Calculated properties

- Tl3MgHg2F9 (P-3m1): HSE calculated least direct gap 4.70 eV, calculated band gap with spin-orbit coupling 4.49 eV, calculated least direct gap with spin-orbit coupling 4.53 eV
- In2Ba3P4 (Pnnm): HSE calculated band gap 1.16 eV
- LiFeSiO4 (Pc): r²SCAN+U largest spin moment within a sphere 3.82 μB, best other order less best altermagnet -5.8 meV per magnetic atom
- RbMgPuBr6 (P-31c): r²SCAN+rVV10 sizes of spin moments (with spin-orbit coupling, Pu) 4.64 μB, net spin moment (with spin-orbit coupling) 4.86 μB per formula unit
- MoTiGe4 (C2/m): r²SCAN plasma frequency 4.65 eV, rms Fermi velocity 6.30 ×10⁵ m/s, resistivity times mean free path 15.4 ×10⁻¹⁶ Ω m², lowest plasma frequency 3.51 eV, highest plasma frequency 5.32 eV, resistivity times mean free path along best axis 12.3 ×10⁻¹⁶ Ω m²
- HgCuBaF6 (C2): r²SCAN+U formation energy -2.53 eV per atom
- FeAs2O4 (P42/mbc): HSE calculated band gap 2.83 eV
- Sn4Fe (I4/mmm): r²SCAN log moment slope with log volume 1.43, hydrostatic bulk modulus 62.1 GPa
- LaAlGe (P-6m2): r²SCAN nearest neighbours (Al–Ge) 2.48 Å, nearest neighbours (La–Al) 3.33 Å
- UScRb2Se4 (P2/m): r²SCAN+rVV10 sizes of spin moments (with spin-orbit coupling, U) 2.41 μB, net spin moment (with spin-orbit coupling) 2.88 μB per formula unit
- InZn4Pt5 (P4/mmm): r²SCAN volume 14.8 Å³ per atom
- C6H8Be2F6N4 (C2/c): r²SCAN+rVV10 hole mass (along b) 0.97 m_e
- Sn13Co4Ca3 (Pm-3n): r²SCAN (remark: metallic, and in good metals electrons carry most of the heat) bulk over shear modulus 2.67, longitudinal sound speed 3.98 km/s, transverse sound speed 1.99 km/s, mean sound speed 2.23 km/s, Debye temperature 238 K, minimum lattice thermal conductivity 0.57 W/(m K)
- Al5Ga2 (C2/c): r²SCAN plasma frequency 9.86 eV, rms Fermi velocity 12.9 ×10⁵ m/s, resistivity times mean free path 6.98 ×10⁻¹⁶ Ω m², lowest plasma frequency 9.48 eV, highest plasma frequency 10.20 eV, resistivity times mean free path along best axis 6.59 ×10⁻¹⁶ Ω m²
- In5Pt2Sc4 (P2/m): r²SCAN nearest neighbours (Sc–Pt) 2.70 Å, nearest neighbours (Pt–In) 2.83 Å, nearest neighbours (In–In) 2.98 Å
- Al(OH)2Cl·2H2O (C2/c): GW (G₀W₀@r²SCAN) calculated least direct gap 9.11 eV, quasiparticle weight at valence top 0.82, quasiparticle weight at conduction bottom 0.88
- MnMg2Br6 (P-31m): r²SCAN+U+rVV10 mean spins with what they induce (Mn) 5 μB
- Mn8AgLa7O24 (Pm-3m): r²SCAN+U mean Bader basin volume (Ag) 17.9 Å³, mean Bader basin volume (La) 17.4 Å³, mean Bader basin volume (Mn) 6.9 Å³, mean Bader basin volume (O) 11.3 Å³
- ZnDy2S4 (Pnma): r²SCAN elastic constant (C44) 31.6 GPa, elastic constant (C55) 31.1 GPa, elastic constant (C66) 29.0 GPa
- PaPb2Rb2S6 (C2/m): r²SCAN+rVV10 electrons per atom (filled shells, Rb 4p) 6.0, band centre from the Fermi level (filled shells, Rb 4p) -10.44 eV, electrons per atom (filled shells, Pb 6s) 1.8, band centre from the Fermi level (filled shells, Pb 6s) -6.49 eV, electrons per atom (filled shells, Pb 6p) 1.6, electrons per atom (filled shells, Pa 6d) 2.8
- MoY6Sb2 (P-62m), recoil-free γ-ray resonance absorption by antimony-121: r²SCAN+rVV10 isomer shift against InSb (Sb) 1.72 mm/s, quadrupole coupling (Sb) 0.22 mm/s, field gradient Vzz (Sb) -0.50 ×10²¹ V/m², field gradient's asymmetry (Sb) 0.00
- Sn3Sb2Te (Fddd), recoil-free γ-ray resonance absorption by tin-119: r²SCAN+rVV10 mean isomer shift against CaSnO3 or SnO2 2.74 mm/s
- Nb3Br7Cl (P3m1): r²SCAN+rVV10 electron mass (in the ab plane) 5.1 m_e
- Rb2GeCl6 (Fm-3m): HSE calculated band gap 3.26 eV
- Nb2CTeSe (P3m1): r²SCAN+rVV10 permittivity at 633 nm (ε1) 12, permittivity at 633 nm (ε2) 12
- MoBa2O3F4 (Cc): r²SCAN electron mass (along c) 0.92 m_e, electron mass (along b) 25 m_e, electron mass (normal to the bc plane) 26 m_e
- SnPd2BaSb (P21/m): r²SCAN unscreened plasma energy of free electrons 4.53 eV, least unscreened plasma energy over polarisations 3.33 eV, lowest plasmon 11.79 eV, plasmonic quality −ε1/ε2 at 633 nm 0.84, sunlight absorbed by an opaque piece 40 %, daylight through a 10 nm film 54 %
- Ni3K4O6 (P1): r²SCAN+U shifted to the HSE06 gap refractive index at 589 nm (at 33° from a) 1.77, refractive index at 589 nm (at 56° from b) 1.99, refractive index at 589 nm (at 12° from c) 2.79
- Co4Zr3Hf3 (Amm2): r²SCAN states at Fermi level with spin-orbit coupling 0.88 per eV per atom, cohesive energy with spin-orbit coupling 5.48 eV/atom
- SnGa2In2 (P4/mbm): r²SCAN width of hyperbolic range 0.00 eV, mean interband ε2 from 800 to 2500 nm 103
- Sc6P2TeSe3 (C2/m): r²SCAN mean Bader basin volume (Sc) 11.4 Å³, mean Bader basin volume (P) 28.3 Å³, mean Bader basin volume (Te) 34.2 Å³, mean Bader basin volume (Se) 30.1 Å³
- Zn4Ir2Sr3 (C2/m): r²SCAN resistivity times mean free path along worst axis 34.3 ×10⁻¹⁶ Ω m²